Simulation summary

Q: What does r²SCAN give for the scandium titanium nitride Sc₃Ti₅N₈ (No. 166)?
A: The mean on site force constant (Sc) is 264 N/m, the mean on site force constant (Ti) is 198 N/m and the mean on site force constant (N) is 226 N/m.

Q: What does r2SCAN+rVV10 give for the silver indium tin selenide AgInSnSe₄ (No. 82)?
A: The mean on site force constant (Ag) is 48 N/m, the mean on site force constant (In) is 134 N/m, the mean on site force constant (Sn) is 193 N/m and the mean on site force constant (Se) is 114 N/m.